formula & space group & system & theory & remark & surface formation energy [J m-2] \\
\hline
Ti4NbGe3 & I4/mcm & (101) surface, 4.5 Å film & r2SCAN & - & 1.84 \\
Ag3Zn3Al & P63/m & (0001) surface, 8.9 Å film & PBEsol & - & 0.99 \\
TlHBr2 & I4/mcm & (100) surface, 14.7 Å thin film & HSE06 & doubtful: the reference from which the result counts may be unsound & -0.01 \\
BaZnO2 & Pnma & (100) surface, 9.0 Å thin film & HSE06 & - & 0.93 \\
SrRuIrGa2 & I-4m2 & (100) surface, 6.4 Å thin film & HSE06 & doubtful: it includes the strain energy of another functional's geometry & 1.55 \\
InAu2Sb & R-3m & (11-20) surface, 4.2 Å thin film & r2SCAN & - & 0.57 \\
TiNbV & P4/nmm & (110) surface, 6.7 Å thin film & PET-OMat-S (machine-learned potential) & - & 1.80 \\
Ni2Cu & I41/amd & (001) surface, 10.5 Å film & PBEsol & - & 2.25 \\
FeCu2Al4 & I4/mmm & (101) surface, 3.8 Å thin film & WC & doubtful: it includes the strain energy of another functional's geometry & 1.82 \\
AgZn2Ga & R3m & (11-20) surface, 7.3 Å film & PET-MAD-S 1.6 (machine-learned potential) & - & 0.76 \\
ScPtPdZn & I-4m2 & (100) surface, 6.1 Å thin film & PBEsol & - & 1.72 \\
Mo2C & P-31m & (10-10) surface, 13.5 Å thin film & r2SCAN+SOC & doubtful: it includes the strain energy of another functional's geometry & 3.15 \\
ScHf2NiCu2Al3 & Amm2 & (010) surface, 5.6 Å thin film & r2SCAN & - & 2.29 \\
La5Ga4Al & P4/mmm & (101) surface, 10.9 Å film & HISS & doubtful: it includes the strain energy of another functional's geometry & 1.17 \\
Pd2AgGa & P4/mmm & (110) surface, 8.2 Å film & HSE06 & doubtful: it includes the strain energy of another functional's geometry & 1.08 \\
TiPdP & Pnma & (001) surface, 3.6 Å thin film & PBEsol & - & 2.04 \\
Ba2H3I & P-3m1 & (11-20) surface, 4.4 Å thin film & PBEsol & - & 0.39 \\
VPd5Au2 & I4/mmm & (100) surface, 9.8 Å thin film & PET-OMat-S (machine-learned potential) & - & 1.47 \\
Ca2NiCuSn4 & Amm2 & (010) surface, 10.9 Å thin film & HSE06 & doubtful: it includes the strain energy of another functional's geometry & 0.72 \\
Mg4ScRh5 & P4/mmm & (110) surface, 8.8 Å thin film & PBEsol & - & 1.77 \\
La3IrPt2 & C2/m & (100) surface, 20.6 Å thin film & r2SCAN & - & 1.03 \\
SrPtZn & P4/nmm & (100) surface, 8.7 Å thin film & HSE06 & doubtful: it includes the strain energy of another functional's geometry & 0.83 \\
Sc4BBr3Cl2 & C2/m & (010) surface, 7.2 Å film & HSE06 & doubtful: it includes the strain energy of another functional's geometry & 0.87 \\
rhombohedral ScCuO2 & - & (11-20) surface, 9.6 Å thin film & r2SCAN & - & 1.19 \\